Calculated properties

Quantum ESPRESSO (PBE, equivalent core) run on surface of HO–Si(NH)–NH–Si–SH dimers strained by −1% finished: ΔBE(O 1s) = 0.04 eV, Si 2p core-level shift of the right atom = 1.23 eV